DFT results

With hybrid DFT (HSE06), we obtain for ordered Hg$_{0.2}$Zn$_{0.8}$Se$_{0.4}$Te$_{0.6}$ (space group R3m) (+2.4% strain along the [11$\bar{2}$0] axis, no transverse cell relaxation) a calculated minimum direct band gap of 0.586 eV.
Calculations on V$_{2}$IrCu (space group P4/mmm) with hybrid DFT (HSE06) yield a N(E) within ~0.2 eV of E$_{F}$ of 0.830 states/eV per atom and a Fermi-surface average of v$_{F}$ of 4.065 10⁵ m/s.
Calculations on ordered SrPb$_{2}$Sb$_{1.5}$As$_{0.5}$ (space group Cm) with PET-OMAD-S (machine-learned potential) (remark: without LO-TO splitting) yield a highest Γ-point phonon frequency of 145 cm^-1.
With hybrid DFT (HSE06), we obtain for Cu$_{2}$SnSTe$_{2}$ (space group Cmc2$_{1}$) a calculated band gap of 0.58 eV.
Calculations on CaMnTe$_{2}$O$_{8}$ (space group C2/m) with r²SCAN0 yield a net spin moment of 0.25 μB per atom.
Calculations on AgPbSeF (space group P4/nmm) (-1.5% (001) biaxial strain) with DFT (LDA) yield a calculated minimum direct band gap of 1.379 eV.
With r²SCAN+D3(BJ), we obtain for CsRbSn$_{2}$O$_{3}$ (space group R$\bar{3}$m) (-2.4% (10$\bar{1}$0) biaxial strain) a mean atomic volume of 23.5 Å^3/atom.
With DFT (r2SCAN), we obtain for ordered Ba$_{0.5}$Ca$_{0.5}$ZnCd (space group P$\bar{3}$m1) a lowest optical-branch frequency at the BZ center (negative for an imaginary mode) of 57.04 cm^-1.